TaW3S4Se4 (P3m1) by LDA -> density of states within about 0.4 eV of the Fermi energy 0.191 states/eV per atom
D022 NbAl3 (I4/mmm), Ta substituting for Nb, 1 in 9 by PBEsol -> density of states within about 0.4 eV of the Fermi energy 0.153 states/eV per atom
GeSi9C2 (P1), neutral Si vacancy (site 9 of 9), 24-atom cell by r2SCAN -> density of states within about 0.4 eV of the Fermi energy 0.203 states/eV per atom
Be2YN2Br (No. 187), tellurium substitutional on bromine (Te_Br), on 1 of 4 sublattice sites by LAK (remark: doubtful: the average over energy may be far from the value at the Fermi level itself, and can even change the other way) -> density of states within about 0.4 eV of the Fermi energy 0.246 states/eV per atom